H-terminated Ge(111) (one H per surface Ge atom), etch step (*Ge)2GeF2 + HF(g) → (*Ge)GeF3 + *GeH (HF breaking the Ge-Ge back bond; once the site has reacted with 1 HF), 1.25 nm² cell
functional: r2SCAN+rVV10
Δμ⊥ per cell (initial surface → TS, outward positive): -0.09 e Å
transition-state Hirshfeld charge of the reacting fluorine atom: -0.14 e
transition-state Hirshfeld charge of the reacting hydrogen atom: 0.03 e
change Δp in the outward component of the cell's electric dipole moment from the starting surface to the final state with products adsorbed: -0.16 e Å

Si(100)-(2×1):H with one H per dimer atom, etch step (*Si)2(*SiH)SiF + HF(g) + H2O(g) → (*Si)2SiF2 + *SiH2 + H2O(g) (HF breaking the Si-Si dimer bond, with H2O as the proton's relay; doped with P; P in place of a subsurface Si, two bonds from the site), 1.18 nm² cell
functional: r2SCAN+rVV10
remark: a state is metallic, and so sensitive to the k-mesh; for very heavy doping, and the dopant's effect is uncertain by about 0.1 eV
Δμ⊥ per cell (outward positive, post-step minus pre-step surface, any gas product gone): 0.00 e Å

clean AlN(11-20) surface, reaction GaCH3(g) → GaCH3* (adsorption of a growth species), 1.07 nm² cell
functional: r2SCAN+rVV10
change in the cell's outward dipole (with the molecule adsorbed, from the slab before adsorption): 0.17 e Å

α-cristobalite SiO2(101) with 4.9 single silanols per nm², etch step (*O)3Si(SH) + HCl(g) → (*O)2SiCl(SH) + *OH (HCl breaking the Si-O back bond), 1.63 nm² cell
functional: r2SCAN+rVV10
change Δp in the outward component of the cell's electric dipole moment from the starting surface to the final state with products adsorbed: -0.02 e Å

otherwise hydrogen-covered (110) surface of silicon, reaction SiCl3* + H* → SiCl2* + HCl(g) (elimination from an adsorbed fragment; the group's Cl leaves with the other site's H, and its Si atom bonds to that site) at two bonded surface atoms (Ge-SiCl3 and Ge-H), 1.25 nm² cell
functional: r2SCAN+rVV10
outward dipole of the supercell after the reaction and removal of any gaseous by-product, minus that of the pre-reaction surface: 0.05 e Å

NH2/NH-terminated a-Si3N4 (4.3 NH2 nm⁻², 4.3 NH nm⁻²), etch step (*N)3SiF + HCl(g) → (*N)2SiClF + *NH (HCl breaking the Si-N back bond), at the Si that starts bonded to F at 1.61, N at 1.74, N at 1.74 and N at 1.75 Å, whose 1.74 Å bond breaks, 1.16 nm² cell
functional: r2SCAN+rVV10
remark: one patch of a glass that a learned potential made; one site of one small amorphous model; the saddle covers only a later part of the step; the surface is metastable, as it has a lower form
Δμ⊥ per cell (initial surface → TS, outward positive): -0.49 e Å
transition-state Hirshfeld charge of the reacting nitrogen atom: -0.25 e
transition-state Hirshfeld charge of the reacting silicon atom: 0.52 e
transition-state Hirshfeld charge of the reacting chlorine atom: -0.28 e
transition-state Hirshfeld charge of the reacting hydrogen atom: 0.05 e

clean Si(001)-2×1, with its top layer of Sb, reaction Al (adatom) + Sb (top layer) → Al (top layer) + Sb (adatom) (incorporation of an adatom), 2.36 nm² cell
functional: r2SCAN+rVV10
change in the cell's outward dipole (with Al in the top layer, and the Sb atom that it displaced as an adatom nearby, from the slab with Al as an adatom): -0.04 e Å

adsorbate-free GaN(10-10), etch step *NH2 + *NH → *N + NH3(g) (NH3 forming from NH2 and a neighbouring NH; once the site has reacted with 3 HF), 0.99 nm² cell
functional: r2SCAN+rVV10
Δμ⊥ per cell (initial surface → TS, outward positive): -0.11 e Å
slab HOMO energy vs. vacuum after reaction, with any gas-phase product removed: -7.65 eV
lowest unoccupied eigenvalue of the reacted slab, referenced to the vacuum level, with no gas-phase products present: -5.90 eV
Δμ⊥ per cell (outward positive, post-step minus pre-step surface, any gas product gone): -0.38 e Å

4H-SiC(0001) with a single hydrogen atom chemisorbed on each first-layer Si atom, etch step (*C)3SiH + HF(g) → (*C)2SiHF + *CH (HF breaking the Si-C back bond), 0.98 nm² cell
functional: r2SCAN+rVV10
remark: on the hexagonally stacked one of this polytype's two terraces
change Δp in the outward component of the cell's electric dipole moment from the starting surface to the final state with products adsorbed: -0.04 e Å

bare rutile SnO2(110) slab, etch step Cl2(g) → Cl (on 1 O) + Cl (on 1 Sn) (Cl2 breaking its Cl-Cl bond), 1.29 nm² cell
functional: r2SCAN+rVV10
remark: sensitive to the slab's thickness
change Δp in the outward component of the cell's electric dipole moment from the starting surface to the final state with products adsorbed: -0.05 e Å